First-principles data

With DFT-PBEsol, we obtain for Mn2Co3Pt4Ni3 (space group P2/m) (+1.5% biaxial strain in the (001) plane) a net moment of 1.27 μB/atom.
With DFT-HSE06, we obtain for UPb (space group Pm-3m) a net moment of 1.86 μB/atom.
With rev-vdW-DF2, we obtain for TaVSSe3 (space group No. 156) (with the lattice vectors of TaSnSSe3) a net moment of 0.18 μB/atom.
Calculations on Hf2Co3Zn (space group No. 164) with DFT-PBEsol yield a net moment of 0.14 μB/atom.
With PBEsol+SOC, we obtain for CrV2ZnN (space group No. 123) (remark: doubtful) a net moment of 0.08 μB/atom.
With DFT-PBEsol, we obtain for cupric molybdate-III (space group No. 2) (biaxial ε∥ = -2%, (001) plane) a net moment of 0.00 μB/atom.
With DFT-r2SCAN, we obtain for PrTiGe (space group No. 129) (biaxial ε∥ = +1.6%, (100) plane) (remark: doubtful) a net moment of 1.31 μB/atom.
Calculations on Ta2VSnSe8 (space group No. 156) with r2SCAN+rVV10 yield a net moment of 0.10 μB/atom.
Calculations on ordered Ba1.5Ca0.5IrO4 (space group No. 164) with DFT-PBEsol yield a net moment of 0.02 μB/atom.
With rev-vdW-DF2+U, we obtain for Cu2MnSiS3Se (space group No. 8) a net moment of 0.62 μB/atom.
With HSEsol, we obtain for Fe13Ge3 (space group No. 221) (uniaxial [110] strain of -0.75%) a net moment of 2.30 μB/atom.
Calculations on Rh5Fe (space group No. 123) (at 15 GPa) with r2SCAN+SOC (remark: not the ground state) yield a net moment of 0.50 μB/atom.